Simulation summary

- amorphous GeO2, reaction Ge-O + H2O → Ge-OH + H-O of one molecule with one Ge-O bond, at one 1.75 Å bond picked as typical, with the attacked Ge bonded to 4 O, and the leaving O to 2 Ge at an angle of 122° to the bond: transition-state theory on r2SCAN+rVV10 (remark: not checked against measurements; a learned potential made the glass; other bonds change too; may be several orders of magnitude too high; the attacked bond doesn't fully break; no tunnelling or back reaction) log10 of the rate in s⁻¹, normalized per bond, at the equilibrium gas loading for 1 bar and 25 °C -8.1
- amorphous 1:4:1 indium-gallium-zinc oxide, hydroxyl's O at interstitial H (charge +1): r²SCAN (remark: such values missed their lab check; a learned potential made the glass; some sites include a lasting rearrangement of the glass) 8-site mean of the magnitude of C_Q = eQV_zz/h for O-17 6.17 MHz, lower end of the range of ¹⁷O C_Q magnitudes across 8 sites 4.07 MHz, largest absolute ¹⁷O quadrupole coupling constant C_Q among 8 sites 7.33 MHz, 1σ scatter of absolute ¹⁷O C_Q values over 8 sites 1.05 MHz
- 4H-SiC in P63mc, S on C's site, on the hexagonal site of C, net spin 0 μB at charge +2 and 1 μB at charge +1: r²SCAN (remark: such barriers missed their lab check, and real ones can be far lower) classical barrier for hole capture at charge state +1 (configuration-coordinate diagram) 0.78 eV
- reaction Ni(acac)* → Ni(CH3C(O)CHC(CH2)O)* + H* on Ni(111), acac: acetylacetonate: harmonic transition-state theory on r2SCAN+rVV10//rev-vdW-DF2 (remark: the same calculation in rev-vdW-DF2 missed its lab check on barriers) decadic logarithm of the forward rate coefficient in s⁻¹ at 200 °C 9.8, decadic logarithm of the forward rate coefficient in s⁻¹ at 300 °C 10.2, decadic logarithm of the forward rate coefficient in s⁻¹ at 400 °C 10.5, common logarithm of the rate constant of the back reaction in s⁻¹ per site, at 300 °C and unit coverages 6.7
- amorphous In-Ga oxide (In:Ga = 2:1), O atom (bonded to 2 In and 1 Ga at 1.86 to 2.29 Å), defect-free, quenched sample 1: r2SCAN with semicore states (remark: such values missed their lab check; a learned potential made the glass) ¹⁷O QCC (C_Q) 5.82 MHz
- sublimation 1/2 Ga2(C8H14BO)2(Me)4(s) → GaBC10H20O(g) (C8H14BO has SMILES [O-]B1C2CCCC1CCC2), molecular crystal, space group Ibam, 2 formula units per primitive cell: r2SCAN-D4//rev-vdW-DF2 (remark: the same calculation in rev-vdW-DF2 missed its lab check on differences between like compounds) sublimation energy excluding zero-point and thermal contributions 175.2 kJ/mol, heat of sublimation at 298 K (approximated as static energy − 2RT) 170.3 kJ/mol
- Ga dangling bond (backed by three As) with added F near the interface of Al2O3 on In0.5Ga0.5As(110), 0.8 Å into the In0.5Ga0.5As from interface 2, the lower (110) face of In0.5Ga0.5As against Al2O3: HISS (remark: one site in one model; the site was built around H, so may be tight; a lower structure may be missing; a nearby site is lower; a lower state of another sort isn't counted; not checked against measurements) ΔE(passivation) with F₂ molecules as the source or sink of atoms, for εF at midgap in In₀.₅Ga₀.₅As (negative values exothermic) -3.72 eV, passivation reaction energy (negative if exothermic) from HF, releasing 1/2 H2 (Fermi level at mid-gap of In0.5Ga0.5As) -0.68 eV
- Ru(0001) with 6.0 Cl per nm² on its terrace, etch step *RuO + *Cl → RuOCl(g) (the Ru is an adatom, and takes Cl from the terrace), 1.01 nm² cell: r2SCAN+rVV10 (remark: not checked against measurements; a structure isn't fully relaxed) ΔE_rxn with the product adsorbed in its lowest-energy form found -0.94 eV
- diamond cubic silicon, vacancy paired with Zn on a lattice site, charge -1, spin 1/2, about Cs symmetry, nucleus: Si with 3 Si at 2.36 to 2.40 Å and 1 Zn at 2.72 Å, 4.13 Å from the atom with the most spin, mean of 2 alike: r2SCAN on HSE06 geometries (remark: rough, as it's sensitive to the k-mesh; the isotropic part lacks core polarization) isotropic HFCC of ²⁹Si -60.3 MHz, axial component b of the ²⁹Si hyperfine tensor (A∥ = a + 2b) -4.85 MHz
- diamond-cubic germanium, Be interstitial, in the lowest form on its migration path: PBEsol (remark: the same calculation in r2SCAN missed its lab check) lowest principal elastic dipole moment at charge +2 and EF = Ev (positive sign: defect expands the lattice) 4.4 eV, middle principal elastic dipole moment at charge +2, Fermi level at VBM (sign convention: positive expands the crystal) 4.4 eV, largest principal elastic dipole component, q = +2, Fermi level referenced to and set at the VBM (positive sign for lattice dilation) 7.4 eV
- silicon carbodiimide nitride (Si₂CN₄) in Aea2, H on the N site, on the 8b site with 1 C neighbours at a mean 1.21 Å: HSE06 (remark: the host's gap may be too narrow) transition level (0/2+) above Ev 1.16 eV, transition level (0/2+) below Ec 4.65 eV
- amorphous HfO₂ with 6.7 OH/nm², reaction OH* + toluidine → C7H8N* + H2O (toluidine = p-toluidine), 1.19 nm² cell: HSE06-D3(BJ)//r2SCAN+rVV10 (remark: r2SCAN+rVV10 missed its lab check on barriers; one patch of a glass that a learned potential made) ΔE‡ (from the adsorbed state) 1.14 eV, saddle-point energy relative to the isolated reactants -0.56 eV
- amorphous SiO₂ with 4.1 OH/nm², reaction O-[C5H13O2Si]* + HfCp2Me2 → O-Hf(C5H5)2Me* + [C5H13O2Si]Me (HfCp2Me2 = bis(cyclopentadienyl)dimethylhafnium) at a full inhibitor layer of trimethoxy(propyl)silane (bound by Si(nPr)(OMe)3 + H* → SiC5H13O2* + CH4O; 2.8 per nm²), less one molecule per cell,, 1.45 nm² cell, gas at 10 Pa: transition-state theory on ωB97M-V//r2SCAN+rVV10 (remark: not checked against measurements; a higher saddle may lie on the way; from a constrained structure, not a true saddle; one patch of a glass that a learned potential made; the slab has a lower form; with estimated vibrations) base-10 logarithm of the unimolecular rate constant from the adsorbed state in s⁻¹ at 250 °C -10.8
- a-In-Ga-O (cation ratio In:Ga = 3:1), O atom (neighbours Ga at 1.84 Å (which has 3 O), In at 2.21 Å (5 O), In at 2.32 Å (6 O), In at 2.37 Å (5 O); 2.76 Å from the defect) at an O vacancy (charge +1; the missing O was bonded to 3 In and 1 Ga; nearest metals Ga at 1.8 Å, In at 2.3 Å, In at 2.4 Å, In at 3.2 Å and In at 3.7 Å): HSE06 on r2SCAN geometries (remark: a learned potential made the glass; it may ionize in a larger cell; this form is never the stable one in HSE06) l = 0 component of the spin population in the atom's PAW augmentation sphere 0.006 electrons, atomic p spin population (PAW sphere) 0.039 electrons
- surface reaction Al(CH₃)F₂_ads → Al(CH₃)F_ads + F_ads on single-crystal Mo(111): rev-vdW-DF2 Al-F separation at the saddle point for the dissociating bond 3.73 angstrom, absolute value of the transition-state imaginary frequency, frozen slab 82 1/cm, Q_ads^TS (Bader, net) -0.66 e, ZPE difference between transition state and initial state -0.03 eV
- aqueous hydrolysis of the silicon model compound Si(OH)₃-SiH₃ at the Si-Si bond, 1 further explicit water, in pure water, associative path: LC-ωPBE-D3(BJ)/SMD//B3LYP-D4 (remark: this method missed its lab check; the change with temperature is unreliable) log10 of the pseudo-first-order Eyring rate constant per bond in s⁻¹ at 80 °C in pure water -7.4, log10 of the pseudo-first-order Eyring rate constant per bond in s⁻¹ at 160 °C in pure water -4.8
- aluminum (Al) in Fm3̄m, H-S pair, with H interstitial and S substituting off-center for Al,, 108-site supercell, 4.40 Å apart, sharing 1 host neighbour, H beside 4 Al, S beside 4 Al: r²SCAN distance of the sulfur atom from its nominal lattice position 0.67 angstrom
- planar-constrained hexagonal h-AlN with 16.7% of the cations replaced by B, clamped to the wurtzite phase's (0001) plane at 0% biaxial strain, one quasi-random Al40B8N48 cell: PBEsol (remark: not checked against measurements) total energy relative to the wurtzite-structure film 351.7 meV per formula unit
- gas-phase reaction Ti(OMe)4(NHMe2) → Ti(OMe)4 + HNMe2: ωB97M(2)//PBE0-D3(BJ) (remark: not checked against measurements) bond dissociation energy at 298 K (as an enthalpy) 64.4 kJ/mol
- the reaction cyclo[CH(SiCl)CHCHCHCH]* → (Cp)* + SiCl* on Ru/Si-terminated CsCl-type RuSi(110): rev-vdW-DF2 (remark: this method missed its lab check) barrier height from the adsorbed reactant to the transition state 0.74 eV
- the product complex of the gas-phase ligand exchange SiH2I2 + AlH3 → SiH3I + AlH2I, singlet: PW6B95-D3(BJ)//ωB97X-D3(BJ) (remark: not checked against measurements) ΔH(298 K) relative to separated reactants -116.1 kJ/mol
- gaseous W(SiH2Br)Br4: ωB97M-V//ωB97X-D3(BJ) ground-state spin multiplicity (2S+1) 2
- rhodium (Rh) in Fm3̄m, (111) cleavage through a layer of substitutional Be on Rh sites, 4.0 Be per nm² or 1 per 4 primitive cells of the plane, neutral cell, cut between atomic planes 2.19 Å apart: RPBE on rescaled r2SCAN geometries (remark: not checked against measurements; may be of another magnetic state) relaxed work of separation W_sep (both surfaces combined) 3.64 J/m2
- the gas-phase dissociative ionization e⁻ + HfCpMe2 → HfCpMe + CH3⁺ + 2 e⁻: B2GP-PLYP-D3(BJ)//ωB97X-D3(BJ) (remark: not checked against measurements) thermochemical threshold Eth(0 K) 12.90 eV